Computed values

alpha-alumina (R$\bar{3}$c, no. 167), complex formed by Zr substituting for Al and interstitial H, charge -2, spin 1, about C3 symmetry, nucleus: Al with 6 O at 1.83 to 2.02 Å, 3.44 Å from the atom with the most spin, mean of 3 alike
functional: PBEsol on HSE06 geometries
remark: not a gapped ground state in this method
²⁷Al nuclear quadrupole coupling constant (NQCC): -7.35 MHz
spin density integrated over the atom's Voronoi cell: 0.005 electrons